First-principles data

Compound  System  Theory  Remark  Result
amorphous indium gallium oxide with an atomic In:Ga ratio of 1:2  O atom (bonded to 2 In and 1 Ga; 2.13 Å from the defect) at an O vacancy with two H 3.5 and 4.1 Å away (charge 0; as two H on metals; the missing O was bonded to 1 In and 2 Ga; the metals nearest to the vacant site are Ga at 2.0 Å, In at 2.0 Å, Ga at 2.3 Å, In at 3.0 Å and In at 3.5 Å)  r²SCAN  such values missed their lab check; a learned potential made the glass  quadrupole coupling C_Q of ¹⁷O 6.02 MHz; field-gradient asymmetry η 0.02
amorphous gallium zinc oxide with an atomic Ga:Zn ratio of 5:1  O atom (bonded to 1 Ga and 2 Zn at 1.82 to 1.94 Å), defect-free, quenched sample 6  LAK on r²SCAN geometries  such values missed their lab check; a learned potential made the glass  quadrupole coupling C_Q of ¹⁷O 4.52 MHz
amorphous indium gallium zinc oxide with an atomic ratio of In:Ga:Zn = 1:4:1  O atom (bonded to 3 Ga; 2.27 Å from the defect) at interstitial H (charge +1; as a hydroxyl; nearest metals Ga at 2.4 Å, Ga at 2.4 Å, Ga at 2.8 Å, Zn at 3.0 Å and Ga at 3.1 Å)  LAK on r²SCAN geometries  such values missed their lab check; a learned potential made the glass  quadrupole coupling C_Q of ¹⁷O 4.67 MHz
amorphous In-Ga-Zn oxide (In:Ga:Zn = 2:3:1)  O atom (bonded to 2 Ga at 1.84 Å), defect-free, quenched sample 7  r²SCAN with semicore states  such values missed their lab check; a learned potential made the glass  quadrupole coupling C_Q of ¹⁷O 4.99 MHz
amorphous indium gallium zinc oxide with an atomic ratio of In:Ga:Zn = 2:1:1  O atom (bonded to 2 In and 1 Ga at 1.81 to 2.18 Å), defect-free, quenched sample 8  r²SCAN with semicore states  such values missed their lab check; a learned potential made the glass  quadrupole coupling C_Q of ¹⁷O 4.43 MHz
amorphous indium gallium zinc oxide with an atomic ratio of In:Ga:Zn = 10:1:1  O atom (bonded to 3 In and 1 Zn; 2.83 Å from the defect) at an O vacancy holding one H (charge +1; as H on metal; the missing O was bonded to 3 In and 1 Ga; nearest metals Ga at 1.8 Å, In at 2.2 Å, In at 2.5 Å, In at 2.8 Å and In at 3.6 Å)  HSE06 on r²SCAN geometries  such values missed their lab check; a learned potential made the glass; the structure isn't a minimum in HSE06  quadrupole coupling C_Q of ¹⁷O 3.80 MHz
InGaZnO₄ (amorphous, quench rate = 3 K/ps)  O atom (bonded to 1 In, 1 Ga and 1 Zn at 1.83 to 2.15 Å) (the lower in coupling of 2 such), defect-free, quenched sample 6  LAK on r²SCAN geometries  such values missed their lab check; a learned potential made the glass  quadrupole coupling C_Q of ¹⁷O 4.09 MHz
amorphous indium gallium zinc oxide with an atomic ratio of In:Ga:Zn = 4:1:1  O atom (neighbours In at 2.03 Å (which has 5 O), In at 2.11 Å (5 O), In at 2.19 Å (4 O); 2.59 Å from the defect) at an O vacancy (charge +2; the missing O was bonded to 3 In; nearest metals In at 2.3 Å, In at 2.5 Å, In at 2.8 Å, In at 3.0 Å and In at 3.1 Å)  HSE06 on r²SCAN geometries  such values missed their lab check; a learned potential made the glass  quadrupole coupling C_Q of ¹⁷O 5.13 MHz; field-gradient asymmetry η 0.46
amorphous indium gallium oxide with an atomic In:Ga ratio of 1:1  O atom (bonded to 2 In and 1 Ga; 2.54 Å from the defect) at interstitial H (charge -1; as H on metal; nearest metals In at 1.8 Å, In at 2.1 Å, Ga at 2.7 Å, In at 3.2 Å and Ga at 3.4 Å)  r²SCAN  such values missed their lab check; a learned potential made the glass; usually not the lowest form at this charge; includes a lasting rearrangement of the glass  quadrupole coupling C_Q of ¹⁷O 4.75 MHz; field-gradient asymmetry η 0.32
amorphous indium gallium oxide with an atomic In:Ga ratio of 1:5  O atom (bonded to 1 In and 2 Ga at 1.85 to 2.01 Å), defect-free, quenched sample 5  r²SCAN with semicore states  such values missed their lab check; a learned potential made the glass  quadrupole coupling C_Q of ¹⁷O 5.15 MHz
amorphous In-Zn oxide (In:Zn = 5:1)  O atom (bonded to 4 In; 2.91 Å from the defect) at an O vacancy holding two H (charge 0; as two H on metals; the missing O was bonded to 3 In; nearest metals In at 1.8 Å, In at 2.3 Å, In at 2.4 Å, In at 3.1 Å and In at 3.3 Å)  HSE06 on r²SCAN geometries  such values missed their lab check; a learned potential made the glass  quadrupole coupling C_Q of ¹⁷O -3.03 MHz
amorphous indium gallium zinc oxide with an atomic ratio of In:Ga:Zn = 5:1:3  O atom (bonded to 2 In, 1 Ga and 1 Zn; 3.11 Å from the defect) at an O vacancy (charge +2; the missing O was bonded to 2 In and 1 Ga; nearest metals In at 1.4 Å, In at 2.5 Å, Zn at 2.9 Å, Ga at 3.0 Å and Zn at 3.3 Å)  HSE06 on r²SCAN geometries  such values missed their lab check; a learned potential made the glass; includes a lasting rearrangement of the glass; the sign means little, as η is near 1  quadrupole coupling C_Q of ¹⁷O -3.78 MHz
amorphous In-Ga oxide (In:Ga = 2:1)  O atom (bonded to 2 In and 1 Ga at 1.87 to 2.11 Å), defect-free, quenched sample 6  r²SCAN with semicore states  such values missed their lab check; a learned potential made the glass  quadrupole coupling C_Q of ¹⁷O 4.54 MHz
amorphous indium gallium zinc oxide with an atomic ratio of In:Ga:Zn = 2:1:3  O atom (bonded to 4 Zn; 2.89 Å from the defect) at an O vacancy holding two H (charge 0; as two H on metals; the missing O was bonded to 1 Ga and 3 Zn; nearest metals Zn at 1.9 Å, Zn at 2.0 Å, Zn at 2.5 Å, Ga at 3.2 Å and Zn at 3.3 Å)  r²SCAN  such values missed their lab check; a learned potential made the glass  quadrupole coupling C_Q of ¹⁷O 2.98 MHz; field-gradient asymmetry η 0.23
amorphous indium zinc oxide with an atomic In:Zn ratio of 1:5  O atom (bonded to 4 Zn; 2.59 Å from the defect) at an O vacancy holding two H (charge 0; as two H on metals; the missing O was bonded to 4 Zn; nearest metals Zn at 1.7 Å, Zn at 2.0 Å, Zn at 2.1 Å, Zn at 2.6 Å and In at 3.1 Å)  HSE06 on r²SCAN geometries  such values missed their lab check; a learned potential made the glass  quadrupole coupling C_Q of ¹⁷O 0.92 MHz
amorphous indium gallium zinc oxide with an atomic ratio of In:Ga:Zn = 3:2:1  O atom (bonded to 2 In and 1 Ga; 2.63 Å from the defect) at an O vacancy with two H 2.1 and 4.1 Å away (charge +2; as one H on metal and a hydroxyl; the missing O was bonded to 1 In and 2 Ga; the metals nearest to the vacant site are Ga at 2.4 Å, In at 2.5 Å, Ga at 2.6 Å, In at 3.2 Å and In at 3.3 Å)  LAK on r²SCAN geometries  such values missed their lab check; a learned potential made the glass  quadrupole coupling C_Q of ¹⁷O 4.93 MHz